Simulation summary

formula & system & theory & remark & result \\
\hline
the reaction HCOOH* → HCO* + OH* on Ru(10-15) precovered with 1.2 chd per nm² & 1.69 nm² cell, chd: 1,3-cyclohexadiene & harmonic transition-state theory on rev-vdW-DF2 & this method missed its lab check on clean surfaces' barriers & log10 of the forward rate constant in s⁻¹ (200 °C) 8.9; log10 of the forward rate constant in s⁻¹ (300 °C) 9.7; log10 of the forward rate constant in s⁻¹ (400 °C) 10.2; log10 of the backward rate constant in s⁻¹ (300 °C, per site at unit coverages) 1.9 \\
dissociation of adsorbed MoOBr2 into adsorbed MoOBr and Br on the O-covered, Si-terminated Mo3Si(110) surface (11.8 O nm⁻²) & simulation cell of 1.35 nm² in the surface plane & harmonic transition-state theory on RPBE//rev-vdW-DF2 & the surface itself rearranges; the layer rearranges into a higher form than its reference, and a lower one may exist; the layer has a lower arrangement that the search missed; the saddle has no imaginary mode on a rigid slab & log10 of the forward rate constant in s⁻¹ (200 °C) 11.6; log10 of the forward rate constant in s⁻¹ (300 °C) 11.7; log10 of the forward rate constant in s⁻¹ (400 °C) 11.8 \\
reaction AlH3(N(CH3)3)* → AlH2(N(CH3)3)* + H* on Al/Sc-terminated Al3Sc(111) precovered with 5.2 I per nm² & simulation cell of 1.16 nm² in the surface plane & harmonic transition-state theory on rev-vdW-DF2 & this method missed its lab check on clean surfaces' barriers; the layer rearranges into a higher form than its reference, and a lower one may exist; may be too fast, as any rise to the separated fragments isn't counted & log10 of the forward rate constant in s⁻¹ (200 °C) 10.2; log10 of the forward rate constant in s⁻¹ (300 °C) 10.6; log10 of the forward rate constant in s⁻¹ (400 °C) 10.8 \\
reaction Co(acac)2* → Co(CH3C(O)CHC(CH2)O)(acac)* + H* on Al/Co-terminated CoAl(110) & acac: acetylacetonate & harmonic transition-state theory on RPBE//rev-vdW-DF2 & the program warned about an electronic state; the reactant is unbound in this method, so this means little & log10 of the forward rate constant in s⁻¹ (200 °C) 7.8; log10 of the forward rate constant in s⁻¹ (300 °C) 8.7; log10 of the forward rate constant in s⁻¹ (400 °C) 9.4 \\
SiClI2(a) → SiClI(a) + I(a) on CoSi2(110)-Co/Si & - & harmonic transition-state theory on RPBE//rev-vdW-DF2 & the saddle has no imaginary mode on a rigid slab & log10 of the forward rate constant in s⁻¹ (200 °C) 11.7; log10 of the forward rate constant in s⁻¹ (300 °C) 11.9; log10 of the forward rate constant in s⁻¹ (400 °C) 11.9; log10 of the backward rate constant in s⁻¹ (300 °C, per site at unit coverages) 9.6 \\
bond scission of adsorbed AlCl₃ that gives AlCl₂* and Cl* on rhodium (100) & - & harmonic transition-state theory on r2SCAN+rVV10//rev-vdW-DF2 & the same calculation in rev-vdW-DF2 missed its lab check on barriers; it probably has a faster way to split & log10 of the forward rate constant in s⁻¹ (200 °C) 11.7; log10 of the forward rate constant in s⁻¹ (300 °C) 11.9; log10 of the forward rate constant in s⁻¹ (400 °C) 12.1; log10 of the backward rate constant in s⁻¹ (300 °C, per site at unit coverages) 7.0; log10 of the reaction probability per collision from the gas (300 °C) 0.0 \\
formation of cyclo[C(CH2)CHCHCHCH]* and CO* from cyclo[C(CH2CO)CHCHCHCH]* on the Ir(100) facet & - & harmonic transition-state theory on optB88-vdW//rev-vdW-DF2 & the same calculation in rev-vdW-DF2 missed its lab check on barriers & log10 of the forward rate constant in s⁻¹ (200 °C) 6.5; log10 of the forward rate constant in s⁻¹ (300 °C) 7.9; log10 of the forward rate constant in s⁻¹ (400 °C) 8.9; log10 of the backward rate constant in s⁻¹ (300 °C, per site at unit coverages) -2.9 \\
the reaction Zr(C2H5)CpCl2* + H* → ZrCpCl2* + C2H6* on Al-terminated D023-ZrAl3(110) & - & harmonic transition-state theory on r2SCAN+rVV10//rev-vdW-DF2 & the same calculation in rev-vdW-DF2 missed its lab check on barriers; a bond is so stretched that an adsorbate may be little more than its pieces; the barrier may be far too high, as the path may not begin at the reactant's lowest pose; the path may not begin at the reactant's pose & log10 of the forward rate constant in s⁻¹ (200 °C, per site at unit coverages) 4.4; log10 of the forward rate constant in s⁻¹ (300 °C, per site at unit coverages) 5.9; log10 of the forward rate constant in s⁻¹ (400 °C, per site at unit coverages) 6.9 \\
reaction AlH2(Me-amd)* → AlH2* + Me-amd* on Al/Cu-terminated θ-CuAl2(101) & Me-amd: N,N'-dimethylacetamidinate & harmonic transition-state theory on rev-vdW-DF2 & this method missed its lab check on barriers & log10 of the forward rate constant in s⁻¹ (200 °C) 9.9; log10 of the forward rate constant in s⁻¹ (300 °C) 10.5; log10 of the forward rate constant in s⁻¹ (400 °C) 10.9; log10 of the backward rate constant in s⁻¹ (300 °C, per site at unit coverages) 12.0; log10 of the reaction probability per collision from the gas (300 °C) 0.0 \\
reaction Ni(tmeda)(C2H5)Cl* → Ni(tmeda)(C2H4)Cl* + H* on Al-terminated NiAl(100) & tmeda: tetramethylethylenediamine & harmonic transition-state theory on RPBE//rev-vdW-DF2 & a bond is so stretched that an adsorbate may be little more than its pieces; a pose with a barely broken bond is lower; the path may rise further; only an estimate, as no saddle converged & log10 of the forward rate constant in s⁻¹ (200 °C) 13.0; log10 of the forward rate constant in s⁻¹ (300 °C) 13.1; log10 of the forward rate constant in s⁻¹ (400 °C) 13.1 \\
formation of Mo(NH3)* and PF3* from Mo(NH3)(PF3)* on the Mo/N-terminated (001) facet of β-phase Mo2N & - & harmonic transition-state theory on r2SCAN+rVV10//rev-vdW-DF2 & the same calculation in rev-vdW-DF2 missed its lab check on barriers; only an estimate, as no saddle converged & log10 of the forward rate constant in s⁻¹ (200 °C) 12.1; log10 of the forward rate constant in s⁻¹ (300 °C) 12.1; log10 of the forward rate constant in s⁻¹ (400 °C) 12.1; log10 of the backward rate constant in s⁻¹ (300 °C, per site at unit coverages) 10.4 \\
dissociation of adsorbed SiH3 into SiH2* and H* on the Ru/Si-terminated (110) surface of CsCl-type RuSi at an extra Si precoverage of 14.4 nm⁻² & simulation cell of 0.97 nm² in the surface plane & harmonic transition-state theory on rev-vdW-DF2 & this method missed its lab check on clean surfaces' barriers; the surface itself rearranges; the barrier may be too high, as the path starts above the reactants' lowest state & log10 of the forward rate constant in s⁻¹ (200 °C) 2.9; log10 of the forward rate constant in s⁻¹ (300 °C) 4.5; log10 of the forward rate constant in s⁻¹ (400 °C) 5.5; log10 of the backward rate constant in s⁻¹ (300 °C, per site at unit coverages) 4.9 \\